* CsCrP2SeS6 in C2: r²SCAN+rVV10 mean Bader effective charge Q_B of Cs 0.85 e, mean Bader effective charge Q_B of Cr 1.42 e, mean Bader effective charge Q_B of P 1.44 e, mean Bader effective charge Q_B of Se -0.27 e, mean Bader effective charge Q_B of S -0.81 e
* TaNiAs2 in Pnma: r2SCAN mean Bader effective charge Q_B of Ta 1.37 e, mean Bader effective charge Q_B of Ni 0.04 e, mean Bader effective charge Q_B of As -0.71 e
* Sr2LuRhO6 in P21/c: r2SCAN mean Bader effective charge Q_B of Sr 1.63 e, mean Bader effective charge Q_B of Lu 2.16 e, mean Bader effective charge Q_B of Rh 1.85 e, mean Bader effective charge Q_B of O -1.21 e
* Y2Pt3Zn5 in Cmc21: r2SCAN mean Bader effective charge Q_B of Y 1.78 e, mean Bader effective charge Q_B of Pt -1.50 e, mean Bader effective charge Q_B of Zn 0.19 e
* Y6PtI10 in P-1: r²SCAN+rVV10 mean Bader effective charge Q_B of Y 1.78 e, mean Bader effective charge Q_B of Pt -3.39 e, mean Bader effective charge Q_B of I -0.73 e
* MnTi3(PO4)6 in R3: r²SCAN+U mean Bader effective charge Q_B of Mn 2.16 e, mean Bader effective charge Q_B of Ti 2.52 e, mean Bader effective charge Q_B of P 3.91 e, mean Bader effective charge Q_B of O -1.38 e
* NaFe2I2Br6 in P-1: r²SCAN+U+rVV10 mean Bader effective charge Q_B of Na 0.88 e, mean Bader effective charge Q_B of Fe 1.36 e, mean Bader effective charge Q_B of I -0.15 e, mean Bader effective charge Q_B of Br -0.55 e
* Sr3GeSe4 in Pmm2: r²SCAN+rVV10 mean Bader effective charge Q_B of Sr 1.50 e, mean Bader effective charge Q_B of Ge 0.71 e, mean Bader effective charge Q_B of Se -1.30 e
* V12W3Mo in P4/mmm: r2SCAN mean Bader effective charge Q_B of V 0.39 e, mean Bader effective charge Q_B of W -1.24 e, mean Bader effective charge Q_B of Mo -0.92 e
* BaCuCrS3 in P21/m: r2SCAN mean Bader effective charge Q_B of Ba 1.46 e, mean Bader effective charge Q_B of Cu 0.43 e, mean Bader effective charge Q_B of Cr 1.41 e, mean Bader effective charge Q_B of S -1.10 e
* Na6MnF12 in P-1: r²SCAN+U mean Bader effective charge Q_B of Na 0.91 e, mean Bader effective charge Q_B of Mn 2.27 e, mean Bader effective charge Q_B of F -0.64 e
* Sr2Pt3Au4 in Fmmm: r2SCAN mean Bader effective charge Q_B of Sr 1.43 e, mean Bader effective charge Q_B of Pt -0.44 e, mean Bader effective charge Q_B of Au -0.38 e
* C20H15NS in P21: r²SCAN+rVV10 mean Bader effective charge Q_B of C -0.01 e, mean Bader effective charge Q_B of H 0.09 e, mean Bader effective charge Q_B of N -1.32 e, mean Bader effective charge Q_B of S 0.22 e
* Hf4ZnSnN2 in P-6m2: r2SCAN mean Bader effective charge Q_B of Hf 1.53 e, mean Bader effective charge Q_B of Zn -1.14 e, mean Bader effective charge Q_B of Sn -0.98 e, mean Bader effective charge Q_B of N -2.01 e
* Fe7Ni2 in P-3m1: r2SCAN mean Bader effective charge Q_B of Fe 0.12 e, mean Bader effective charge Q_B of Ni -0.41 e
* Na2LiBiCl6 in R3: r²SCAN+rVV10 mean Bader effective charge Q_B of Na 0.88 e, mean Bader effective charge Q_B of Li 0.92 e, mean Bader effective charge Q_B of Bi 1.76 e, mean Bader effective charge Q_B of Cl -0.74 e
* Y12Co5Sn in Immm: r2SCAN mean Bader effective charge Q_B of Co -2.09 e, mean Bader effective charge Q_B of Sn -2.39 e
* Y6AsO12 in R-3: r2SCAN mean Bader effective charge Q_B of Y 2.23 e, mean Bader effective charge Q_B of As 2.80 e, mean Bader effective charge Q_B of O -1.35 e
* Cs6VCl8 in Fm-3m: r²SCAN+U+rVV10 mean Bader effective charge Q_B of Cs 0.86 e, mean Bader effective charge Q_B of V 1.46 e, mean Bader effective charge Q_B of Cl -0.83 e
* K5AgP2 in P63/mmc: r²SCAN+rVV10 mean Bader effective charge Q_B of K 0.73 e, mean Bader effective charge Q_B of Ag -0.42 e, mean Bader effective charge Q_B of P -1.60 e
* Mg4Pd3Au2 in C2/m: r2SCAN mean Bader effective charge Q_B of Mg 1.59 e, mean Bader effective charge Q_B of Pd -1.11 e, mean Bader effective charge Q_B of Au -1.51 e
* Cs2Ca(CO3)2 in R-3m: r2SCAN mean Bader effective charge Q_B of Cs 0.87 e, mean Bader effective charge Q_B of Ca 1.67 e, mean Bader effective charge Q_B of C 2.34 e, mean Bader effective charge Q_B of O -1.35 e
* MoCl4 (molybdenum tetrachloride) in P-31m: r²SCAN+U+rVV10 mean Bader effective charge Q_B of Mo 1.96 e, mean Bader effective charge Q_B of Cl -0.49 e
* ThTiPt4Al2 in R-3m: r2SCAN mean Bader effective charge Q_B of Th 2.02 e, mean Bader effective charge Q_B of Ti 1.62 e, mean Bader effective charge Q_B of Pt -1.89 e, mean Bader effective charge Q_B of Al 1.96 e
* Li3TlMg4F12 in Im-3: r2SCAN mean Bader effective charge Q_B of Li 0.93 e, mean Bader effective charge Q_B of Tl 0.85 e, mean Bader effective charge Q_B of Mg 1.79 e, mean Bader effective charge Q_B of F -0.90 e
* YVSe2S2 in P-1: r²SCAN+rVV10 mean Bader effective charge Q_B of Y 1.99 e, mean Bader effective charge Q_B of V 1.50 e, mean Bader effective charge Q_B of Se -0.78 e, mean Bader effective charge Q_B of S -0.96 e
* Sr6FeIr2O12 in C2/m: r²SCAN+U mean Bader effective charge Q_B of Sr 1.60 e, mean Bader effective charge Q_B of Fe 1.91 e, mean Bader effective charge Q_B of Ir 1.88 e, mean Bader effective charge Q_B of O -1.27 e
* AgTa3S6 in P63/mcm: r2SCAN mean Bader effective charge Q_B of Ag 0.57 e, mean Bader effective charge Q_B of Ta 1.80 e, mean Bader effective charge Q_B of S -1.00 e
* Ca3MgSn12 in P4/mmm: r2SCAN mean Bader effective charge Q_B of Ca 1.33 e, mean Bader effective charge Q_B of Mg 1.52 e, mean Bader effective charge Q_B of Sn -0.46 e
* TlScSn2Br8 in P-1: r²SCAN+rVV10 mean Bader effective charge Q_B of Tl 0.72 e, mean Bader effective charge Q_B of Sc 1.91 e, mean Bader effective charge Q_B of Sn 1.21 e, mean Bader effective charge Q_B of Br -0.63 e
* KFeO2 (potassium ferrite) in Pbca: r²SCAN+U mean Bader effective charge Q_B of K 0.85 e, mean Bader effective charge Q_B of Fe 1.77 e, mean Bader effective charge Q_B of O -1.31 e
* Mg2Pt9Sb in P4/mmm: r2SCAN mean Bader effective charge Q_B of Mg 1.66 e, mean Bader effective charge Q_B of Pt -0.49 e, mean Bader effective charge Q_B of Sb 1.06 e